* InVO4 in Cmcm: Boltzmann equation in r2SCAN relative coherence contribution to the lattice thermal conductivity at 300 K (BTE, r2SCAN) 1.80 %, anisotropy factor κ_lat(max)/κ_lat(min) at T = 300 K from the BTE with the r2SCAN meta-GGA 1.61, 300 K lattice thermal conductivity (LTC) in the lowest-κ direction from r2SCAN Boltzmann transport calculations 9.22 W m⁻¹ K⁻¹, mean phonon Γ/ω (r2SCAN, 300 K) 1.5 %, average lattice thermal conductivity at 300 K (r2SCAN) 11.81 W m⁻¹ K⁻¹
* MAB phase AlB2Mn2 (101) surface: DFT-r2SCAN work function Φ 4.75 eV